DFT results

r2SCAN, quasi-harmonic to first order run on rock-salt tantalum monocarbide (Fm-3m, No. 225) finished: mean linear thermal expansion coefficient at 300 K from r2SCAN = 6.0 ppm/K, mean linear CTE (300–1000 K, r2SCAN) = 7.1 ppm/K, r2SCAN-calculated mean Grüneisen constant at 300 K = 2.14, αV BT (300 K, r²SCAN) = 5.99 MPa/K [experiment: linear thermal expansion coefficient = 6.3 10⁻⁶/K (mean)]
r2SCAN, quasi-harmonic to first order run on NbMnCo2 (Fm-3m, No. 225) finished: mean linear thermal expansion coefficient at 300 K from r2SCAN = 7.7 ppm/K, mean linear CTE (300–1000 K, r2SCAN) = 8.1 ppm/K, r2SCAN-calculated mean Grüneisen constant at 300 K = 1.46, αV BT (300 K, r²SCAN) = 4.25 MPa/K
r2SCAN, quasi-harmonic to first order run on Pb3CdRu4O14 (R-3m, No. 166) finished: mean linear thermal expansion coefficient at 300 K from r2SCAN = 9.2 ppm/K, mean linear CTE (300–1000 K, r2SCAN) = 10.4 ppm/K, r2SCAN-calculated mean Grüneisen constant at 300 K = 1.53, αV BT (300 K, r²SCAN) = 4.19 MPa/K
r2SCAN, quasi-harmonic to first order run on ThB4O8 (C2/c, No. 15) finished: mean linear thermal expansion coefficient at 300 K from r2SCAN = 4.2 ppm/K, mean linear CTE (300–1000 K, r2SCAN) = 6.3 ppm/K, r2SCAN-calculated mean Grüneisen constant at 300 K = 0.81, αV BT (300 K, r²SCAN) = 2.02 MPa/K
r2SCAN, quasi-harmonic to first order run on bixbyite lanthanum(III) oxide finished: mean linear thermal expansion coefficient at 300 K from r2SCAN = 7.5 ppm/K, mean linear CTE (300–1000 K, r2SCAN) = 8.3 ppm/K, r2SCAN-calculated mean Grüneisen constant at 300 K = 1.35, αV BT (300 K, r²SCAN) = 2.62 MPa/K [experiment: La2O3 (P-3m1): linear thermal expansion coefficient = 11.9 10⁻⁶/K (298 to 1053 K)]
r2SCAN, quasi-harmonic to first order run on pentavanadium octasulfide (V5S8) (C2/m, No. 12) finished: mean linear thermal expansion coefficient at 300 K from r2SCAN = 12.1 ppm/K, mean linear CTE (300–1000 K, r2SCAN) = 13.0 ppm/K, r2SCAN-calculated mean Grüneisen constant at 300 K = 0.96, αV BT (300 K, r²SCAN) = 1.85 MPa/K
r2SCAN, quasi-harmonic to first order run on CaMn2P2 (P-3m1) finished: mean linear thermal expansion coefficient at 300 K from r2SCAN = 12.0 ppm/K, mean linear CTE (300–1000 K, r2SCAN) = 12.8 ppm/K, r2SCAN-calculated mean Grüneisen constant at 300 K = 1.18, αV BT (300 K, r²SCAN) = 2.27 MPa/K, coefficient of thermal expansion αa in the a direction at 300 K calculated with r2SCAN = 10.8 ppm/K, αb (300 K, r2SCAN) = 10.8 ppm/K
r2SCAN, quasi-harmonic to first order run on MgZnAlO2(BO3) (Pbam, No. 55) finished: mean linear thermal expansion coefficient at 300 K from r2SCAN = 8.0 ppm/K, mean linear CTE (300–1000 K, r2SCAN) = 9.8 ppm/K, r2SCAN-calculated mean Grüneisen constant at 300 K = 1.42, αV BT (300 K, r²SCAN) = 4.27 MPa/K